Formula	Symmetry	System	Functional	Remark	Net magnetic moment [μB per atom]
LaNi<sub>3</sub>B<sub>4</sub>O<sub>12</sub>	No. 155	-	HSEsol	-	0.15
KSbCrO4	R-3	-	DFT-r2SCAN	-	0.43
Nb3VO8	Cmmm	-3% uniaxial strain along [010]	DFT-PBEsol	not the ground state	0.28
WVO<sub>4</sub>	No. 65	spins alternating (001) planes	DFT-r2SCAN	-	0.00
V<sub>5</sub>W<sub>5</sub>Si<sub>6</sub>	No. 8	-	DFT-PBE	-	0.00
FePtPd<sub>2</sub>	No. 225	at 6 GPa	DFT-r2SCAN	-	1.03
LaFeO<sub>2</sub>S	No. 123	-	WC	-	0.67
MnSeTe	No. 14	-	DFT-PBE	-	0.32